Computed values

Crystal; Case; Functional; Net spin on all the Mg atoms [electrons]; Net spin on all the Nb atoms [electrons]; Net spin on all the O atoms [electrons]
MgO; substitutional Nb on the Mg site (NbMg), charge +2, spin 1/2, about D4h symmetry; HSE06 hybrid DFT; 0.02; 0.76; 0.22